First-principles data

crystal  space group  functional  result  measured
rhombohedral AlGdO3  R-3c, No. 167  DFT (r2SCAN)  largest spin moment on one atom 6.929 μB  AlGdO3 (Pnma): ordered moment = 6.1 μB (for Gd, below 0.83 of the Néel temperature, neutron diffraction)
monoclinic Cu6S3SeTl2  Cm, No. 8  PET-OMat-S (machine-learned potential)  formation energy -0.22 eV per atom  -